DFT results

Crystal & Case & Method & Remark & Stiffness matrix element C11 [GPa] & Stiffness matrix element C12 [GPa] & Stiffness matrix element C13 [GPa] & Stiffness matrix element C33 [GPa] & Stiffness matrix element C44 [GPa] \\
\hline
wurtzite ZnO in which Na replaces 8.33% of the cations and 4.17% of the O sites are left vacant for charge compensation & stress-free, one quasi-random Zn44Na4O46 cell, single domain & r2SCAN+rVV10 & not checked against measurements & 165 & 104 & 91 & 175 & 30 \\